Computed values

Calculations on an O atom (bonded to 2 In and 1 Ga; 3.84 Å from the defect) at an O vacancy holding one H (charge -1; as H on metal; the missing O was bonded to 1 In, 1 Ga and 1 Zn; nearest metals Zn at 1.6 Å, Ga at 2.1 Å, In at 2.7 Å, In at 3.6 Å and In at 3.7 Å) in InGaZnO4 (amorphous, low density, 5.24 g/cm³) with r²SCAN (remark: not checked against measurements; a learned potential made the glass; metals trap two of the electrons, and in HSE06 such forms are almost never as stable as charge +1; includes a lasting rearrangement of the glass; without the cell's charged background, about 0.2 eV higher per unit of positive charge; with the core hole its sign may differ) yield an initial-state O 1s binding-energy shift (relative to its element's mean in the defect-free film) of -0.30 eV and an initial-state O 1s binding-energy shift (relative to the same atom without the defect) of 0.14 eV.